- amorphous In-Zn-O with In:Zn = 1:5, O atom (bonded to 1 In and 2 Zn; to 1 In and 3 Zn without the defect; 1.60 Å from the defect) at interstitial H (charge -1; as a hydroxyl; nearest metals Zn at 2.4 Å, Zn at 2.5 Å, Zn at 2.7 Å, Zn at 2.8 Å and Zn at 2.8 Å): r2SCAN (remark: not checked against measurements; a learned potential made the glass; it may ionize in a larger cell; metals trap two of the electrons, and in HSE06 such forms are almost never as stable as charge +1; without the cell's charged background, about 0.2 eV higher per unit of positive charge; with the core hole its sign may differ) O 1s XPS binding energy shift (initial-state approximation) referenced to the mean of all O sites in the defect-free film -0.48 eV, defect-induced initial-state shift in the O 1s binding energy of the same atom -0.57 eV
- Si(110) surface with all other sites capped by H, band of the antisymmetric Ge-H stretch of GeH3 bonded to Ge (one mode per cell) at the reacting site after the step Ge2H6(g) → GeH3* + GeH3* (at two bonded surface atoms (bare Si and bare Ge)), A$_{cell}$ = 1.3 nm²: rev-vdW-DF2 (remark: not checked against measurements; the product may have lower forms) IR intensity per cell with the field normal to the surface 0.1 km/mol
- extra Ti atom in OSG (SiCOH) with a methyl group on every Si, averaged over the lowest-energy site in each cell: HSE06 on r2SCAN geometries (remark: not checked against measurements; the glass is a bond-switching model) (2+/+) level relative to the valence band maximum 3.14 eV, (+/0) level relative to the valence band maximum 3.98 eV
- ScAl (space group Pm$\bar{3}$m, #221), ruthenium diffusion via vacancies, replacing aluminum, with an aluminum-site vacancy as its partner: RPBE on r2SCAN geometries (remark: not checked against measurements; the whole cell distorts, so it may depend on the cell's size; an upper bound; activation energies built on it missed their lab check) 3D migration barrier 2.54 eV, maximum saddle-point energy of the dopant-moving jumps, with the lowest dopant–vacancy pair as zero 2.37 eV